Computed values

According to HSE06 (partly with r2SCAN force constants) + T-matrix and Boltzmann transport, a B-for-Hf substitution in monoclinic hafnium dioxide (P2_1/c) (charge +3, B relaxed off the site, like an interstitial beside a vacancy, no free-carrier scattering, 1e20 defects/cm³, averaged over directions) (remark: the same calculation in r2SCAN missed its lab check on dopants that give free carriers; the defect's scattering is probably a little low; the host's anharmonic force constants fit less well than usual) has a phonon thermal conductivity at room temperature with defect-induced force-constant changes but no mass difference of 8.58 W m⁻¹ K⁻¹.

According to PBEsol, the band of the bend of CH bonded to two C and Cu (the 7th highest in wavenumber of 8 such; 2 modes per cell) at the reacting site after the step RuCp2 → Ru(C5H5)* + C5H5* on clean Cu(111) surface (0.9 nm² cell) (remark: such values missed their lab check in r2SCAN+rVV10; the product may have lower forms) has an intensity-weighted harmonic frequency ΣI_iω_i/ΣI_i of 706 cm-1.

According to DD-r2SCAN, a Zr-for-Mg substitution in B1 magnesia (net spin 0 μB at charge +2 and 1 μB at charge +1) has a generalised configuration coordinate offset ΔQ between the +2 and +1 charge states of 1.13 amu^½ Å and a maximum ionic displacement between the +2 and +1 charge states of 0.11 Å.

According to r2SCAN molecular dynamics, one impact of a neutral 35 eV Ar atom on initially bare Si(100), with buckled dimers (p(2×2)), after adding 10.2 Cl per nm² (incident along the normal, aimed at a point 0.1 Å from the middle of the widest gap between the top atoms, on a line that passes 0.29 Å from Cl 1.1 Å below the top and 0.60 Å from Si 3.0 Å below the top, slab at 0 K, at the moment of the greatest force on the projectile) (remark: one trajectory, not a mean) has a force acting on the projectile of 48.3 eV/Å, an internuclear distance between the projectile and the closest Cl atom of 1.48 Å, a depth z of the projectile (z = 0 at the topmost host atom, z > 0 below) of -0.12 Å and a projectile KE of 9.92 eV.

At the r2SCAN ΔSCF on r2SCAN+rVV10 geometries level, a C atom (bonded to 3 H and C; C-C 1.51 Å) of intact adsorbed iPrOH on In2O3(111) (bixbyite, clean surface) (coverage 0.56 per nm²) shows a C 1s BE (vs. E_vac of the adsorbate-free surface, one-point calibration to experiment) of 290.43 eV.

At the transition-state theory on rev-vdW-DF2//r2SCAN+rVV10 level, the etch step (*Ge)SiH3 + HF(g) → *GeH + SiH3F(g) (HF breaking the last Si-Ge back bond) on Ge(111), with one H on each top Ge atom (1.25 nm² cell) (remark: r2SCAN+rVV10 missed its lab check on barriers) shows a log10 reaction rate (s⁻¹ per free site, from gas, 1 Torr, 25 °C) of -17.1, a log10 reaction rate (s⁻¹ per free site, from gas, 1 Torr, 250 °C) of -8.7, a log10 reaction rate (s⁻¹ per free site, from gas, 1 Torr, 600 °C) of -4.1 and a log10 of the rate constant in s⁻¹ for reaction from the adsorbed state at 25 °C of -9.6.

At the r2SCAN+rVV10//rev-vdW-DF2 level, WOF4 adsorbed on the I-precovered (5.6 nm⁻²), Si-terminated (112) surface of tetragonal WSi2 (1.24 nm² cell) (remark: the same calculation in rev-vdW-DF2 missed its lab check on clean surfaces; the surface itself rearranges; the layer has a lower arrangement that the search missed; may include a further rebuilding of the surface) shows an adsorption energy, with more negative values meaning stronger binding of -0.55 eV.

At the ωB97X-D3(BJ) level, the reactant-side complex (gas-phase silylation, RhCl3 + SiHCl3 → Rh(SiCl3)Cl2 + HCl) (singlet) shows a length of the Rh–Cl bond that is cleaved in the reaction of 2.22 Å, a Rh-Cl Mayer bond order (bond broken by the reaction) of 1.00, a length of the H–Si bond that is cleaved in the reaction of 1.88 Å, a H-Si Mayer bond order (bond broken by the reaction) of 0.28, a separation of the rhodium and silicon atoms between which the reaction forms a bond of 2.27 Å and a Mayer bond order of the Rh–Si bond formed in the reaction of 0.83.

At the r²SCAN level, manganese substituted on a Si site at the CSL interface between C54-type TiSi2(001) and Ru(0001) (substituting on the most open Si site, one solute atom per 0.79 nm², matched at 1:3 surface cells, rotated by 29.9°, Ru strained by 2% and 1.4%, with a the shortest axis and c the longest) (remark: not checked against measurements; an idealized interface, with no sites tried inside the Ru) shows a segregation energy relative to a substitutional site in bulk TiSi2 (negative = favorable segregation) of -0.21 eV.

According to LC-ωPBE-D3(BJ)/SMD//B3LYP-D4, Si-C bond breaking by HF in the water-solvated SiF3-CH3 cluster model of a low-permittivity organosilicate (3 further explicit waters, etchant at 1 mol/L, associative path) (remark: this method missed its lab check) has a Gibbs free energy of the product complex relative to the separated reactants at 25 °C of -70.9 kJ mol⁻¹.

According to PBEsol on r2SCAN geometries, Fe on Zr's site at the coherent twin boundary through the cations on (111) in ZrN (Fm-3m) (remark: not checked against measurements; the reference site may not be converged) has an E_seg at the site nearest the fault plane, negative for binding of 0.377 eV and a minimum segregation energy among sites near the fault, negative if attractive of 0.035 eV.

According to TASK, V_Ga near the Al2O3/(110)-oriented In0.5Ga0.5As interface (9.1 Å into the In0.5Ga0.5As from interface 2, the lower (110) face of In0.5Ga0.5As against Al2O3, at a site bonded to 4 As) (remark: one site in one model; a metastable level in HSE06; the same calculation in HSE06 missed its lab check) has a -1/-2 trap level above the In0.5Ga0.5As valence band edge of 0.13 eV and a -2/-3 trap level above the In0.5Ga0.5As valence band edge of 0.41 eV.